DFT results

[optB88-vdW//rev-vdW-DF2] reaction Ru(CH3)Cp(CO)2(g) + 14 O3(g) → Ru(s) + 8 CO2(g) + 4 H2(g) + 14 O2(g) (remark: this method missed its lab check, putting depositions too far uphill): E_elec(products) − E_elec(reactants) = -47.81 eV, ΔG at 200 °C with each gas at 1 bar = -55.14 eV, ΔG at 300 °C with each gas at 1 bar = -56.59 eV, ΔG at 400 °C with each gas at 1 bar = -58.01 eV
[rev-vdW-DF2] reaction 4 Ru(acac)3(g) + 26 Al(CH3)2Cl(g) + 12 H2(g) → Ru4Al13(s) + 13 Al(CH3)Cl2(g) + 6 CH3CCC(CH3)O(g) + 6 CH3CHO(g) + 6 CH3CCH(g) + 39 CH3(g) + 12 H2O(g), acac: acetylacetonate (remark: this method missed its lab check, putting depositions too far uphill): E_elec(products) − E_elec(reactants) = 84.46 eV, ΔG at 200 °C with each gas at 1 bar = 51.45 eV, ΔG at 300 °C with each gas at 1 bar = 45.21 eV, ΔG at 400 °C with each gas at 1 bar = 39.06 eV
[r²SCAN+rVV10//rev-vdW-DF2] reaction 3 Ir(CH2CHCH2)(CO)3(g) + 5/2 Si2H6(g) → Ir3Si5(s) + 3 CH3CHCH2(g) + 9 CO(g) + 6 H2(g) (remark: this method missed its lab check, putting depositions too far uphill): E_elec(products) − E_elec(reactants) = -2.01 eV, ΔG at 200 °C with each gas at 1 bar = -9.96 eV, ΔG at 300 °C with each gas at 1 bar = -11.50 eV, ΔG at 400 °C with each gas at 1 bar = -13.03 eV
[RPBE//rev-vdW-DF2] the reaction 3 Al(CH3CH(CH2)CH3)3(g) + Ti(N(CH3)2)3Cp(g) → Al3Ti(s) + 9 CH3C(CH2)CH3(g) + 3 CH3NCH2(g) + 5/2 C2H4(g) + 7/2 H2(g) (remark: this method missed its lab check, putting depositions too far uphill): E_elec(products) − E_elec(reactants) = 6.76 eV, ΔG at 200 °C with each gas at 1 bar = -4.93 eV, ΔG at 300 °C with each gas at 1 bar = -7.05 eV, ΔG at 400 °C with each gas at 1 bar = -9.17 eV
[optB88-vdW//rev-vdW-DF2] reaction Pt(acac)2(g) + 3 SiH2Cl2(g) → PtSi(s) + 2 CH3C(O)CHCCH2(g) + 2 SiCl2(g) + H2(g) + 2 HCl(g) + 2 H2O(g), acac: acetylacetonate (remark: this method missed its lab check, putting depositions too far uphill): E_elec(products) − E_elec(reactants) = 5.46 eV, ΔG at 200 °C with each gas at 1 bar = 1.29 eV, ΔG at 300 °C with each gas at 1 bar = 0.49 eV, ΔG at 400 °C with each gas at 1 bar = -0.32 eV
[r²SCAN+rVV10//rev-vdW-DF2] the reaction Rh(CH2CHCH2)(CO)2(g) + Al(CH3)3(g) + 4/3 H2(g) → RhAl(s) + 11/9 CH3CHCH2(g) + 2 CO(g) + 7/3 CH4(g) (remark: this method missed its lab check, putting depositions too far uphill): E_elec(products) − E_elec(reactants) = -3.09 eV, ΔG at 200 °C with each gas at 1 bar = -4.11 eV, ΔG at 300 °C with each gas at 1 bar = -4.35 eV, ΔG at 400 °C with each gas at 1 bar = -4.57 eV
[r²SCAN+rVV10//rev-vdW-DF2] reaction 1/2 [RhCl3]2(g) + 3/2 SiH4(g) → Rh(s) + 3/2 SiCl2(g) + 3 H2(g) (remark: this method missed its lab check, putting depositions too far uphill): E_elec(products) − E_elec(reactants) = -1.50 eV, ΔG at 200 °C with each gas at 1 bar = -3.13 eV, ΔG at 300 °C with each gas at 1 bar = -3.43 eV, ΔG at 400 °C with each gas at 1 bar = -3.74 eV
[optB88-vdW//rev-vdW-DF2] reaction Co(acac)2(g) + 2 SiH3CH3(g) → CoSi2(s) + 4 C2H2(g) + 4 CO(g) + 9 H2(g), acac: acetylacetonate (remark: this method missed its lab check, putting depositions too far uphill): E_elec(products) − E_elec(reactants) = 15.33 eV, ΔG at 200 °C with each gas at 1 bar = 4.26 eV, ΔG at 300 °C with each gas at 1 bar = 2.36 eV, ΔG at 400 °C with each gas at 1 bar = 0.43 eV
[RPBE//rev-vdW-DF2] reaction Ru(cod)(CO)3(g) → Ru(s) + 13/2 C(s) + 3/2 CO2(g) + 3 CH4(g), cod: 1,5-cyclooctadiene (remark: this method missed its lab check, putting depositions too far uphill): E_elec(products) − E_elec(reactants) = -4.09 eV, ΔG at 200 °C with each gas at 1 bar = -6.34 eV, ΔG at 300 °C with each gas at 1 bar = -6.77 eV, ΔG at 400 °C with each gas at 1 bar = -7.18 eV
[optB88-vdW//rev-vdW-DF2] reaction Ir(cod)Cp(g) + 35/2 H2(g) → Ir(s) + 13 CH4(g), cod: 1,5-cyclooctadiene (remark: this method missed its lab check, putting depositions too far uphill): E_elec(products) − E_elec(reactants) = -14.33 eV, ΔG at 200 °C with each gas at 1 bar = -9.66 eV, ΔG at 300 °C with each gas at 1 bar = -9.21 eV, ΔG at 400 °C with each gas at 1 bar = -8.71 eV
[rev-vdW-DF2] the reaction Ni(iPr-amd)2(g) + SiH3N(CH3)2(g) → NiSi(s) + 2 CH3CH(CH3)NCHCH3(g) + 2/3 CH2CCH2(g) + CH3NCH2(g) + 2 CH3CN(g) + 11/3 H2(g), iPr-amd: N,N'-diisopropylacetamidinate (remark: this method missed its lab check, putting depositions too far uphill): E_elec(products) − E_elec(reactants) = 4.27 eV, ΔG at 200 °C with each gas at 1 bar = -2.03 eV, ΔG at 300 °C with each gas at 1 bar = -3.13 eV, ΔG at 400 °C with each gas at 1 bar = -4.24 eV
[optB88-vdW//rev-vdW-DF2] reaction RuH2(PF3)4(g) + 1/2 [AlCl3]2(g) + 1/2 H2(g) → RuAl(s) + 4 PF3(g) + 3 HCl(g) (remark: this method missed its lab check, putting depositions too far uphill): E_elec(products) − E_elec(reactants) = 4.74 eV, ΔG at 200 °C with each gas at 1 bar = 0.85 eV, ΔG at 300 °C with each gas at 1 bar = 0.11 eV, ΔG at 400 °C with each gas at 1 bar = -0.63 eV